Calculated properties

1. thermal Ni(tmeda)Cl<sub>2</sub>/H<sub>2</sub> ALD process for Ni on Ni(111), doses: 10 Pa for 2 s then 100 Pa for 10 s, with 5 s purges, tmeda: tetramethylethylenediamine: a mean-field microkinetic model on RPBE//rev-vdW-DF2 (worse than guessing on published processes) (remark: this model missed its lab check; the model has no sink for the precursor's carbon, so any that stays limits growth; the precursor may be bound too weakly, as this method favours another spin; no growth of Ni, with solid C favoured; that may be false, as this functional puts deposition too far uphill) net growth per cycle (GPC) of Ni at 200 °C 0.00 atoms/nm²
2. thermal ALD of NiSi on Ni/Si-terminated NiSi(010) (axes b < a < c) from Ni(EtCp)2, then SiH3N(CH3)2, doses: 10 Pa for 2 s then 100 Pa for 10 s, with 5 s purges: a mean-field microkinetic model on rev-vdW-DF2 (worse than guessing on published processes) (remark: this model missed its lab check; growth from the precursor alone may be false; the model has no sink for the precursor's carbon, so any that stays limits growth; no growth of NiSi, with solid SiC favoured; that may be false, as this functional puts deposition too far uphill; the cycles swing, perhaps falsely, and their mean is taken) net growth per cycle (GPC) of Ni at 400 °C 0.015 atoms/nm², net growth per cycle (GPC) of Si at 400 °C 0.031 atoms/nm²
3. Ni(CH<sub>2</sub>CHCH<sub>2</sub>)<sub>2</sub>/Si<sub>2</sub>Cl<sub>6</sub>/H<sub>2</sub> thermal ALD process for Ni<sub>2</sub>Si on Ni-terminated δ-Ni<sub>2</sub>Si(100) (indexed with b < a < c), doses: 10 Pa for 2 s then 100 Pa for 10 s then 100 Pa for 10 s, with 5 s purges: a mean-field microkinetic model on r²SCAN+rVV10//rev-vdW-DF2 (worse than guessing on published processes) (remark: this model missed its lab check; growth from the precursor alone may be false; the precursor already loosens a ligand as it lands; the model has no sink for the precursor's carbon, so any that stays limits growth; self-limited growth, off the film's composition) net growth per cycle (GPC) of Ni at 100 °C 3.4 atoms/nm², net growth per cycle (GPC) of Ni at 200 °C 7.4 atoms/nm², net growth per cycle (GPC) of Si at 200 °C 0.65 atoms/nm²
4. thermal ALD of NiSi2 on Si-terminated NiSi2(111) from NiCl2, then SiH2I2, doses: 10 Pa for 2 s then 100 Pa for 10 s, with 5 s purges: a mean-field microkinetic model on r²SCAN+rVV10//rev-vdW-DF2 (worse than guessing on published processes) (remark: this model missed its lab check; growth may be false or begin too cold, as the functionals may put it too far downhill; growth from the precursor alone may be false; some by-products' volatility is assumed; saturation is unsure, as dense layers rebuild the surface; no growth of NiSi2) net growth per cycle (GPC) of Ni at 300 °C 0.00 atoms/nm², net growth per cycle (GPC) of Si at 300 °C 0.00 atoms/nm²